Relaxed structures from a DFT study of these cases:
- dichlorobis(cyclopentadienyl)hafnium adsorbed on a full inhibitor layer of butanethiol (bound by BuSH → C4H9S* + ½ H2; 6.1 per nm²) on bare W(110)
- the reaction [C4H9S]* + HfCp2Cl2 → Cl* + [C4H9S]Hf(C5H5)2Cl (HfCp2Cl2 = dichlorobis(cyclopentadienyl)hafnium) at a full inhibitor layer of butanethiol (bound by BuSH → C4H9S* + ½ H2; 6.1 per nm²) on bare W(110)
- the reaction HfCp2Cl2 → C10H9Cl2Hf* + H* (by C-H scission; HfCp2Cl2 = dichlorobis(cyclopentadienyl)hafnium) at a full inhibitor layer of butanethiol (bound by BuSH → C4H9S* + ½ H2; 6.1 per nm²) on bare W(110)
- the reaction HfCp2Cl2 → Hf(C5H5)2Cl* + Cl* (HfCp2Cl2 = dichlorobis(cyclopentadienyl)hafnium) at a full inhibitor layer of butanethiol (bound by BuSH → C4H9S* + ½ H2; 6.1 per nm²) on bare W(110)
- dichlorobis(cyclopentadienyl)hafnium adsorbed on a full inhibitor layer of butanethiol (bound by BuSH → C4H9S* + ½ H2; 6.1 per nm²), less one molecule per cell, on bare W(110)
- the reaction HfCp2Cl2 → Hf(C5H5)2Cl* + Cl* (HfCp2Cl2 = dichlorobis(cyclopentadienyl)hafnium) at a full inhibitor layer of butanethiol (bound by BuSH → C4H9S* + ½ H2; 6.1 per nm²), less one molecule per cell, on bare W(110)
- the reaction HfCp2Cl2 → C10H9Cl2Hf* + H* (by C-H scission; HfCp2Cl2 = dichlorobis(cyclopentadienyl)hafnium) at a full inhibitor layer of butanethiol (bound by BuSH → C4H9S* + ½ H2; 6.1 per nm²), less one molecule per cell, on bare W(110)
- the reaction [C4H9S]* + HfCp2Cl2 → Cl* + [C4H9S]Hf(C5H5)2Cl (HfCp2Cl2 = dichlorobis(cyclopentadienyl)hafnium) at a full inhibitor layer of butanethiol (bound by BuSH → C4H9S* + ½ H2; 6.1 per nm²), less one molecule per cell, on bare W(110)

They can include metastable forms and reference structures, such as a clean host or a free molecule. Learned potentials proposed many of the starting structures, and made any amorphous part.

A slab (C42Cl2H82HfS8W84), relaxed in r2SCAN+rVV10 with the first 42 atoms held:
219
Lattice="12.9382 0 0 -5.9863 11.47 0 0 0 32.5" pbc="T T F"
W 3.862 0.273 6
W 11.586 0.819 6
W 6.373 1.365 6
W 1.159 1.912 6
W 8.883 2.458 6
W 3.669 3.004 6
W -1.545 3.55 6
W 6.179 4.096 6
W 0.965 4.643 6
W 8.69 5.189 6
W 3.476 5.735 6
W -1.738 6.281 6
W 5.986 6.827 6
W 0.772 7.374 6
W 8.497 7.92 6
W 3.283 8.466 6
W -1.931 9.012 6
W 5.793 9.558 6
W 0.579 10.104 6
W -4.635 10.651 6
W 3.09 11.197 6
W 0 0 8.235
W 7.724 0.546 8.235
W 2.51 1.092 8.235
W 10.235 1.639 8.235
W 5.021 2.185 8.235
W -0.193 2.731 8.235
W 7.531 3.277 8.235
W 2.317 3.823 8.235
W 10.042 4.37 8.235
W 4.828 4.916 8.235
W -0.386 5.462 8.235
W 7.338 6.008 8.235
W 2.124 6.554 8.235
W -3.09 7.101 8.235
W 4.635 7.647 8.235
W -0.579 8.193 8.235
W 7.145 8.739 8.235
W 1.931 9.285 8.235
W -3.283 9.832 8.235
W 4.441 10.378 8.235
W -0.772 10.924 8.235
W 8.862 2.469 10.443
W -4.609 10.639 10.45
W 3.876 0.294 10.505
W 11.585 0.804 10.479
W 6.37 1.375 10.47
W 1.16 1.907 10.484
W 3.671 3.009 10.474
W -1.553 3.529 10.483
W 6.151 4.101 10.487
W 0.957 4.611 10.467
W 8.68 5.196 10.452
W 3.473 5.741 10.47
W -1.737 6.27 10.465
W 5.987 6.838 10.472
W 0.766 7.373 10.453
W 8.496 7.927 10.461
W 3.287 8.472 10.476
W -1.924 9.008 10.459
W 5.788 9.56 10.483
W 0.581 10.12 10.452
W 3.124 11.196 10.48
W 7.703 0.557 12.586
W 7.547 3.352 12.614
W 10.028 4.404 12.622
W -3.076 7.118 12.622
W -0.562 8.203 12.622
W 1.946 9.282 12.649
W -0.77 10.832 12.645
W -5.928 11.406 12.573
W 2.565 1.09 12.683
W 10.137 1.708 12.722
W -0.207 2.693 12.732
W 2.247 3.8 12.66
W 4.857 4.94 12.683
W -0.424 5.441 12.655
W 7.341 6.032 12.674
W 2.046 6.552 12.653
W 4.622 7.713 12.665
W 7.195 8.735 12.665
W -3.283 9.851 12.693
W 5.025 2.229 12.87
W 4.431 10.444 12.867
H 3.08 5.267 13.559
C 2.712 7.696 14.287
S 6.199 0.712 14.435
S 11.588 0.722 14.352
S -1.458 6.773 14.449
S 9.097 3.137 14.511
S 0.848 3.724 14.698
S 7.177 7.365 14.731
S -3.748 11.142 14.728
S 4.564 3.716 14.798
C 4.133 7.621 14.797
C 2.199 9.004 14.824
C 4.579 9.026 14.919
C 3.386 9.877 14.992
H 1.189 9.248 15.117
H 4.658 6.743 15.154
H 5.533 9.314 15.329
H 3.38 10.817 15.521
H -3.51 7.739 15.645
H 9.475 5.148 15.76
H 1.149 1.621 15.889
H 7.832 1.569 15.9
H -2.064 4.077 15.859
C 9.787 4.123 15.959
H 6.273 4.935 16.013
H 0.148 7.636 15.975
C 8.412 7.85 16.02
H -1.719 10.631 15.973
H 1.683 11.277 15.999
C 7.131 0.747 16.052
H 3.86 0.882 16.076
C 11.206 1.126 16.123
C 1.378 2.656 16.134
H 2.464 2.776 16.137
H 6.57 3.2 16.086
C -0.928 7.55 16.075
H -1.38 8.544 16.092
H 8.225 8.921 16.139
C -2.532 11.34 16.141
H 10.117 1.067 16.159
H 11.493 2.173 16.208
C 5.796 3.961 16.163
Cl 1.982 5.992 16.754
Hf 3.066 8.1 16.811
H 5.596 10.707 17.047
H 0.003 0.334 17.107
H -0.917 5.691 17.129
C 11.854 0.282 17.189
H 9.342 2.491 17.274
C 9.268 3.578 17.279
H 0.412 4.156 17.342
H 8.657 6.143 17.322
H -2.405 6.603 17.281
C -1.321 6.697 17.27
H 7.077 6.822 17.322
C 8.127 7.095 17.311
C 6.415 0.813 17.373
H 5.751 1.667 17.43
C 0.765 3.128 17.448
H 8.204 3.813 17.361
H 4.214 4.63 17.444
H 6.015 8.807 17.36
H -3.731 10.118 17.432
H 4.441 2.923 17.457
C 4.997 3.867 17.459
H 5.362 6.236 17.498
C -3.247 11.095 17.464
H -0.181 11.395 17.479
H 1.938 0.359 17.578
H -0.113 2.533 17.683
Cl 1.248 9.377 17.715
C 5.207 8.401 17.945
C 4.889 7.028 18.044
H 8.246 0.159 18.288
H 2.602 3.673 18.387
H -1.866 3.912 18.399
C 7.442 0.865 18.511
H 7.904 1.849 18.534
C 10 4.105 18.508
H 9.907 5.187 18.545
H 7.927 8.851 18.524
C 11.401 0.755 18.574
H 11.428 1.845 18.614
C 1.723 3.078 18.632
H 0.258 7.221 18.61
C -0.83 7.262 18.607
C 8.428 7.879 18.583
H -3.44 8.102 18.642
H -1.543 10.406 18.571
H 10.345 0.508 18.716
H 4.158 0.654 18.711
H 6.611 3.198 18.692
C 5.825 3.95 18.738
H -1.085 8.325 18.658
C -2.333 11.155 18.686
H 2.079 2.055 18.787
H 6.342 4.912 18.8
C 4.293 9.111 18.754
H 4.232 10.175 18.883
C 3.814 6.892 18.951
H 3.3 5.978 19.193
C 3.445 8.171 19.382
H 0.336 0.6 19.615
C 12.261 0.208 19.702
H 6.342 10.588 19.677
C 9.499 3.536 19.829
H 0.88 4.682 19.803
C 7.959 7.168 19.847
C 6.868 0.545 19.883
H 9.634 2.454 19.89
C 1.102 3.618 19.912
H -1.095 5.516 19.886
H 8.369 6.158 19.918
C -1.337 6.579 19.871
H 6.87 7.083 19.86
H 0.488 10.997 19.912
H 4.453 2.782 19.952
C 5.015 3.719 20.01
H 8.436 3.743 19.974
H -2.415 6.675 19.999
H 2.616 8.41 20.028
H -3.628 10.023 20.026
C -3.032 10.937 20.022
H 6.059 1.226 20.15
H 0.164 3.108 20.155
H 4.296 4.517 20.191
H 2.289 0.297 20.266
H 11.872 0.499 20.68
H 7.639 0.63 20.655
H 10.039 3.985 20.666
H -0.866 7.035 20.745
H 8.262 7.711 20.745
H 1.773 3.501 20.766
H -2.299 10.862 20.828
H 5.668 3.663 20.883

A slab (C32H72S8W84), relaxed in r2SCAN+rVV10 with the first 42 atoms held:
196
Lattice="12.9382 0 0 -5.9863 11.47 0 0 0 27.5" pbc="T T F"
W 3.862 0.273 6
W 11.586 0.819 6
W 6.373 1.365 6
W 1.159 1.912 6
W 8.883 2.458 6
W 3.669 3.004 6
W -1.545 3.55 6
W 6.179 4.096 6
W 0.965 4.643 6
W 8.69 5.189 6
W 3.476 5.735 6
W -1.738 6.281 6
W 5.986 6.827 6
W 0.772 7.374 6
W 8.497 7.92 6
W 3.283 8.466 6
W -1.931 9.012 6
W 5.793 9.558 6
W 0.579 10.104 6
W -4.635 10.651 6
W 3.09 11.197 6
W 0 0 8.235
W 7.724 0.546 8.235
W 2.51 1.092 8.235
W 10.235 1.639 8.235
W 5.021 2.185 8.235
W -0.193 2.731 8.235
W 7.531 3.277 8.235
W 2.317 3.823 8.235
W 10.042 4.37 8.235
W 4.828 4.916 8.235
W -0.386 5.462 8.235
W 7.338 6.008 8.235
W 2.124 6.554 8.235
W -3.09 7.101 8.235
W 4.635 7.647 8.235
W -0.579 8.193 8.235
W 7.145 8.739 8.235
W 1.931 9.285 8.235
W -3.283 9.832 8.235
W 4.441 10.378 8.235
W -0.772 10.924 8.235
W 8.688 5.188 10.449
W 3.869 0.285 10.496
W 11.599 0.814 10.482
W 6.374 1.361 10.467
W 1.164 1.916 10.481
W 8.873 2.465 10.456
W 3.68 3.008 10.48
W -1.556 3.538 10.478
W 6.159 4.09 10.483
W 0.962 4.622 10.465
W 3.472 5.742 10.473
W -1.741 6.275 10.475
W 5.974 6.827 10.474
W 0.766 7.356 10.465
W 8.493 7.917 10.47
W 3.275 8.471 10.458
W -1.928 9.002 10.462
W 5.795 9.555 10.482
W 0.584 10.105 10.46
W -4.619 10.652 10.455
W 3.126 11.211 10.466
W 7.708 0.526 12.603
W 7.543 3.322 12.627
W 10.035 4.392 12.626
W 2.138 6.578 12.59
W -0.552 8.212 12.647
W 7.137 8.756 12.623
W 1.919 9.261 12.607
W 6.938 11.469 12.644
W 2.511 1.097 12.666
W -0.202 2.757 12.669
W 2.276 3.841 12.674
W 4.802 4.919 12.693
W -0.426 5.469 12.671
W 7.343 6.006 12.654
W -3.111 7.111 12.663
W 4.618 7.639 12.701
W -3.32 9.832 12.672
W 4.371 10.328 12.667
W -0.783 10.827 12.66
W 10.214 1.68 12.764
W 5.021 2.205 12.814
S 11.261 0.233 14.421
S 6.189 0.633 14.448
S 9.098 3.089 14.528
S -1.396 6.807 14.499
S 6.339 7.235 14.481
S -3.915 11.127 14.648
S 4.364 3.632 14.714
S 0.816 3.813 14.65
H 8.219 8.119 15.678
H -0.441 8.718 15.701
H 9.358 5.145 15.75
H -2.129 4.133 15.882
H 6.188 4.752 15.884
H 0.476 7.21 15.922
C -0.524 7.654 15.94
C 7.159 8.065 15.947
H -1.981 10.526 15.947
H 1.66 10.933 15.888
H 0.586 1.775 15.987
C 9.719 4.133 15.962
H 6.756 9.077 16.001
C 7.086 0.385 16.068
H 3.673 0.796 16.091
H 7.786 1.226 16.075
H 2.204 2.498 16.098
C 1.133 2.71 16.122
H 6.251 2.992 16.081
C 5.594 3.863 16.098
C -2.763 11.27 16.11
C 10.909 0.66 16.19
H 9.824 0.77 16.204
H 11.362 1.645 16.329
H 4.934 10.16 17.042
H 7.322 6.256 17.088
C 6.917 7.267 17.214
C -1.254 7.393 17.238
H -2.218 7.919 17.231
H 6.477 11.005 17.162
C 5.393 11.138 17.229
C 6.276 0.333 17.34
H 8.125 3.59 17.291
C 9.219 3.607 17.293
H -0.338 3.69 17.346
H -1.487 6.326 17.312
H -4.049 10.036 17.291
H -0.353 10.922 17.335
H 1.619 0.28 17.438
H 5.616 1.204 17.407
H 9.547 2.572 17.432
H 4.096 3.127 17.445
C 0.736 3.465 17.377
C 4.803 3.967 17.39
H 1.246 4.437 17.384
H 4.184 4.873 17.363
H 5.837 7.151 17.376
C -3.562 11.012 17.375
H 8.639 7.958 18.3
H -2.133 4.514 18.428
H 9.337 5.462 18.39
C 7.551 7.93 18.433
H -0.153 8.868 18.362
H 7.85 1.178 18.529
C 9.714 4.436 18.476
H 0.497 7.246 18.472
C -0.441 7.814 18.459
H 7.223 8.973 18.468
H 1.877 10.895 18.468
C 10.994 0.166 18.625
C 7.202 0.295 18.555
H 9.914 0.335 18.648
C 5.667 3.966 18.644
H 6.383 4.791 18.593
H -1.965 10.287 18.614
H 3.785 0.547 18.703
H 0.561 1.742 18.651
H 2.134 2.505 18.698
C 1.059 2.716 18.665
H 6.263 3.047 18.668
C -2.736 11.063 18.654
H 11.455 1.146 18.797
H 4.953 9.692 19.585
C 5.394 10.68 19.744
C 9.313 3.834 19.817
H 7.614 6.235 19.796
C 7.212 7.25 19.752
C -1.196 7.597 19.765
H -2.133 8.162 19.775
H 6.477 10.553 19.801
C 6.469 0.246 19.89
H 9.732 2.831 19.932
C 0.643 3.485 19.911
H -0.436 3.664 19.918
H 8.227 3.749 19.905
C 4.843 4.076 19.92
H 4.249 4.994 19.922
H -1.449 6.541 19.897
H 6.13 7.183 19.892
H -4.081 9.921 19.919
C -3.561 10.882 19.921
H 1.671 0.198 20.016
H 5.8 1.103 20.005
H 4.147 3.237 20.012
H 1.138 4.459 19.952
H -0.123 10.812 19.978
H 7.624 7.803 20.6
H -0.608 7.912 20.629
H 7.173 0.26 20.724
H 9.668 4.442 20.652
H 5.052 11.048 20.714
H 0.896 2.942 20.825
H 5.475 4.085 20.81
H -2.931 10.917 20.813
